When the gas-phase ion-pair formation e⁻ + ZnCl(OiPr) → ZnCl⁻ + OiPr⁺ (rearranged) + e⁻ is calculated with CCSD(T)//ωB97X-D3(BJ) (remark: not checked against measurements), the thermochemical threshold energy at 0 K is 7.39 eV.